When the (101̄0) face of hexagonal CuMgCa (#189) (t_film = 19.5 Å) is calculated with hybrid DFT (HSE06), the work function Φ is 2.79 eV.
When the (110) face of tetragonal Al₅Ni (#123) (t_film = 7.9 Å) is calculated with EAM (force field), the surface energy σ is 1.18 J/m².
When neutral O in an interstitial position in trigonal RhAg₂Br₆ (#162) (27 atoms per supercell, pure elements as reference) is calculated with OFR2 (remark: doubtful: it includes the strain energy of another functional's geometry), the defect formation enthalpy ΔH_f is 0.58 eV.
When an Al-for-Zn substitution in tetragonal ZnAgSrSi₂ (#119) (sublattice concentration 1/5) is calculated with HSEsol, the density of states N(E) averaged over approximately E_F ± 0.4 eV is 0.183 states/eV per atom.